1. wurtzite GaN (space group P63mc), F on N's site next to a vacancy of Ga, charge +1, spin 1, about Cs symmetry, nucleus: Ga with 4 N at 1.93 to 1.95 Å, 1.93 Å from the atom with the most spin, mean of 2 alike: PBEsol on HSE06 geometries (remark: the ground state is unsure) quadrupole coupling eQVzz/h of ⁶⁹Ga 10.8 MHz, net spin on the atom (in its Voronoi cell) -0.003 electrons